Calculated properties

Fm3̄m LaSe(100) covered by Im3̄m Na(100) | r²SCAN+rVV10 | interface separation energy: 0.569 J/m^2 | shortest interatomic distance across the interface: 2.85 Å | ΔΦ (Na relative to LaSe): 0.349 eV
P4/mmm MnIr(110) on Pcca BiGaO3(001) | r²SCAN+rVV10 (remark: this method failed a lab check: work of separation) | interface separation energy: 1.71 J/m^2